ferroelectric LiNbO3 [R3c], Rh incorporated on the Li sublattice by HSE06 hybrid DFT => 0–0 transition energy for electron capture starting from charge state +3 3.54 eV, Franck–Condon relaxation energy on electron trapping by the +3 charge state 0.85 eV, mean phonon energy of the q → q − 1 electron-capture transition with q = +3 74 meV, HR factor S, lower limit (e⁻ capture, charge state +3) 11.5, configuration-coordinate crossing-point barrier for electron capture by the +3 charge state 2.12 eV, free-to-bound emission peak (radiative electron capture, initial q = +3) 2.69 eV
the reaction SiH3Cl* → SiH3* + Cl* on Si-terminated PtSi(011) (axes b < a < c) precovered with 6.3 Cl per nm², 1.58 nm² cell by harmonic transition-state theory on r²SCAN+rVV10//rev-vdW-DF2 (remark: the same calculation in rev-vdW-DF2 missed its lab check on clean surfaces' barriers; the layer rearranges into a higher form than its reference, and a lower one may exist; the surface itself rearranges) => log10 of the reverse reaction rate per site in s⁻¹ at unit coverages and 300 °C 0.7
H adatom on Rh(211) precovered with 2.2 hexafluoroacetylacetonate per nm², 1.78 nm² cell, hfac: hexafluoroacetylacetonate by optB88-vdW//rev-vdW-DF2 (remark: the same calculation in rev-vdW-DF2 missed its lab check on clean surfaces; the layer rearranges into a lower form than its reference; the search may have missed a lower arrangement of the layer; the clean surface's cell may differ in width) => ΔE_ads relative to the clean surface (positive = weaker adsorption) 0.12 eV
wurtzite-type AlN with indium substituted on 8.33% and yttrium on 8.33% of the cation sites, zero external stress, single Al40In4Y4N48 SQS cell, concerted ferroelectric switching via layered hexagonal geometry by r²SCAN+rVV10 => transition-state cell volume normalised by the number of cation sites 21.45 Å^3, ratio of lattice constants c/a at the transition state 1.282, calculated VBM–CBM gap (at the transition state) 2.86 eV
Si-H oxidation of SiF3-H by ClO⁻(aq), extra explicit H2O: 3, etchant: 1 mol/L, reaction type: multistep oxidation by LC-ωPBE-D3(BJ)/SMD//B3LYP-D4 (remark: this method missed its lab check; no saddle was found, so a constrained structure stands in for it) => Gibbs energy of activation Δ‡G for TS1 measured from the isolated reactants (formation of the Si-O bond, 25 °C) 31.7 kJ/mol
the gas-phase dissociation Ge(Me-amd)2 → Ge(Me-amd) + Me-amd, Me-amd: N,N'-dimethylacetamidinato by ωB97M-V//ωB97X-D3(BJ) (remark: not checked against measurements) => dissociation energy at 0 K 3.07 eV
alpha-Al2O3 [R-3c], Y incorporated on the Al sublattice paired with an O-site vacancy, charge -1, spin 1/2, about C1 symmetry, nucleus: O with 3 Al at 1.80 to 1.92 Å and 1 Y at 2.27 Å, 2.27 Å from the atom with the most spin by HSE06 hybrid DFT => isotropic hyperfine parameter a for ¹⁷O -21.5 MHz, ¹⁷O anisotropic hfi parameter (A∥ − a)/2 -4.81 MHz, ¹⁷O C_Q 2.92 MHz, quadrupolar asymmetry parameter η_Q 0.47, net spin within the atom's Voronoi cell 0.041 electrons, local s-channel spin population (PAW-sphere projection) 0.002 electrons
amorphous Ga2O3, one Ne atom, at one cell's lowest site, centred 2.24 Å from the nearest atom of the undisturbed glass, closest contact Ne to O 2.43 Å by PBE0-D3(BJ) on r²SCAN+rVV10 geometries (remark: not checked against measurements; a learned potential made the glass) => dissolution energy (referenced to the free gas, negative if favorable) 0.43 eV
rhombohedral LaAlO3, Mn incorporated on the Al sublattice, overall spin moment 4 μB when the defect charge is 0, 5 μB when it is -1 by HSE06 hybrid DFT (remark: from an extrapolated curve; such barriers missed their lab check, and real ones can be far lower) => classical activation energy for electron capture at charge 0, from the CC diagram 0.03 eV, classical activation energy for hole capture at charge -1, from the CC diagram 0.97 eV
Si–O bond-breaking reaction of the OH⁻ anion with the titanium silicate cluster Si(OH)3-OTi(OH)3 in water, with 3 extra explicit water molecules and 1 M etchant, via an associative route by PBE0-D3(BJ)/SMD//B3LYP-D4 (remark: this method missed its lab check; includes the metal's uptake of water; the metal may hold too few waters; forms with a further bridge, which can be much lower, were left out) => activation free energy ΔG‡ from the isolated reactants to TS1 at 25 °C (H transfer with formation of the Si-O bond) 11.1 kJ/mol
reaction IrO(Cp)* → IrO* + (Cp)* on Ir(100) by rev-vdW-DF2 => length of the breaking Ir-C bond in the transition state 2.28 Å, imaginary frequency of the transition state (magnitude, rigid slab) 136 cm^-1, net Bader charge of the adsorbate at the transition state -0.20 e, zero-point vibrational energy correction to the forward reaction barrier -0.02 eV
interstitial hydrogen in amorphous indium tin oxide (In:Sn = 5:1), independent structural model 1 with 155 atoms by HSE06 (relaxed in HSE06) (remark: a learned potential made the glass; not checked against measurements; the RPA puts such levels lower in energy) => charge transition level ε(+1/-1) below the CBM using the lowest-energy site of each charge state (-1 state restricted to the hydride) -1.48 eV, trap depth below E_C of the (+1/-1) level, with the energetically preferred site taken for each charge -1.17 eV
cubic BN (F-43m) with Ge on 6.25% of the N sites (5.3×10²¹ cm⁻³), periodic array of neutral dopants, at the undoped r2SCAN lattice, site symmetry -43m, no spin-orbit coupling by LAK on r²SCAN geometries (remark: not checked against measurements; another form is close in energy, and other methods may prefer it; its carriers are neither clearly free nor bound) => ΔE on doping of the lowest split CBM level (minority spin) -0.139 eV, spectral weight of the lowest level of the split conduction band edge (minority spin) 29 %, doping-induced shift of the second-lowest level of the split conduction band edge (minority spin) 0.193 eV, host CBM character of the second-lowest CBM-derived minority-spin level 64 %
hexagonal NbSi2 [P6_222], vacancy-assisted Rh migration, Nb-substitutional, in a pair with V_Nb, rich limits at Δμ_i = 0 or zero vacancy formation energy, whichever is reached first, without other compounds by optB86b-vdW on r²SCAN geometries (remark: the same calculation in r2SCAN missed its lab check; an upper bound; diffusion in real samples may be far faster) => E_a for diffusion, equilibrium c_v, Nb-rich 8.07 eV, E_a for diffusion, equilibrium c_v, Si-rich 6.47 eV
aminated monoclinic-phase HfO2(001) surface with 3.8 nm⁻² bridging NH2 plus 3.8 nm⁻² bridging OH, band of the symmetric N-H stretch of weakly hydrogen-bonded NH2 bonded to two Hf (2 modes per cell) at the reacting site after the step N-H* + HfCl4 → N-HfCl3* + HCl, cell area 1.1 nm² by r²SCAN+rVV10 (remark: such values missed their lab check in r2SCAN+rVV10; the product may have lower forms) => intensity-weighted ⟨ν̃_harm⟩ 3447 cm^-1, harmonic wavenumber after deuteration (H → D) 2495 cm^-1
cubic Ru [Fm-3m], sheared along [11-2] on (111) with all other stress components relaxed to a constant 2 GPa hydrostatic tension, stress and strain in excess of their hydrostatic values by r2SCAN meta-GGA => enthalpy change on shearing to 1.4% strain at constant pressure 1.3 meV per atom, enthalpy change on shearing to 3.5% strain at constant pressure 7.7 meV per atom, enthalpy change on shearing to 7% strain at constant pressure 30.6 meV per atom
aqueous equilibrium [Bi(C2H8NO)(OH)(H2O)5]³⁺ ⇌ [Bi(C2H7NO)(OH)(H2O)3]²⁺ + 2 H2O + H⁺, ligand, in any protonation state: ethanolamine by LC-ωPBE-D3(BJ)/SMD//B3LYP-D4 with no outer waters and a literature proton hydration energy (remark: the same calculation in ωB97M-V/SMD missed its lab check; the method's mean absolute error on like measurements is 4.1 log units) => −log K_a at 25 °C -3.1
a-HfO2 on a-InGa3Zn2O8, In atom (bonded to 5 O at 2.04 to 2.34 Å; 2.9 Å from the defect's centre; 3.6 Å into the amorphous InGa3Zn2O8 from the interface) at C on O's site with added H (charge +7; 2.9 Å into the amorphous InGa3Zn2O8 from the interface) in a stack by HSE06 ΔSCF (remark: atoms' shifts narrowly missed their lab check; one small model of the interface; includes a wider rearrangement of the stack; an unsure alignment; atoms move off their sites) => core-level shift (CLS) of In 3d from its mean binding energy inside the pristine (defect-free) amorphous InGa3Zn2O8 0.73 eV
rutile SnO2 [P4_2/mnm], Nb incorporated on the Sn sublattice paired with Zn incorporated on the Sn sublattice, charge 0, spin 1/2, about Cs symmetry, nucleus: Nb with 6 O at 1.84 to 2.10 Å, part of the defect, 4.91 Å from the atom with the most spin by DD-PBE0 on HSE06 geometries (remark: transition-metal guests' couplings missed their lab check) => ⁹³Nb Fermi contact hyperfine coupling a_iso -0.07 MHz, axial part (A∥ − A_iso)/2 of the niobium-93 hyperfine tensor 0.15 MHz
O-deficient antipolar orthorhombic (Pbca) ZrO2 with 3.12% of the O sites vacant, uncompensated, clamping: polar-phase (001) plane at -2% biaxial strain, orientation: lowest in energy for this phase, cell: Zr32O62 by r²SCAN+rVV10 => effective coordination number of zirconium 6.6, average bond length l_av of Zr 2.148 Å, effective coordination number of oxygen 3.4, average bond length l_av of O 2.146 Å
amorphous SiC:H dielectric whose H atomic fraction is 42% (represented by Si40C44H60), reaction Si-H + HBr → Si-Br + H2 of one molecule with one Si-H bond, at one 1.48 Å bond picked as typical, with the attacked Si bonded to 1 H and 3 C, and the leaving H to 1 Si, with the molecule beside it, before it reacts by r²SCAN+rVV10 (remark: the glass is a bond-switching model) => Bader charge on the attacked Si atom 2.75 e, leaving H Bader charge -0.66 e, atoms-in-molecules (AIM) net charge of the molecule's bromine -0.36 e, Bader charge of the transferred hydrogen 0.22 e
reaction Cu(Cp)* → Cu(cyclo[CCHCHCHCH])* + H* on Cu(111) by optB88-vdW//rev-vdW-DF2 (remark: this method puts whole depositions too far uphill; an adsorbate's ring lies on the surface, and has nearly left its metal) => reaction energy E_rxn, non-interacting separate adsorbates 0.82 eV
Si-H bond scission in SiH2(SiH3)-H by F⁻ and NH4⁺ in aqueous solution (model of silicon), associative reaction path, 1 M etchant as a preformed complex, 3 added explicit waters by PBE0-D3(BJ)/SMD//B3LYP-D4 (remark: this method missed its lab check; the change with temperature is unreliable) => log10 of the Eyring rate constant per bond (s⁻¹) at 80 °C and 1 M preassociated etchant -1.0
beta-Si3N4, N-site vacancy paired with the H interstitial, on N bonded to 3 Si at 1.74 Å on average, magnetization 1 μB per cell at charge -1 and 0 μB per cell at charge -2, not the lowest-energy form at charge -1 by r2SCAN meta-GGA (remark: one charge is never the lowest (negative U); such energies were too low in their lab check) => vertical PL energy, conduction band electron captured by the defect at q = -1 1.19 eV, vertical photoionisation energy for electron release from charge state -2 3.17 eV, vertical emission energy for recombination of a valence band hole with the defect in charge state -2 1.82 eV, optical ionization energy (vertical) for hole detrapping from charge -1 3.80 eV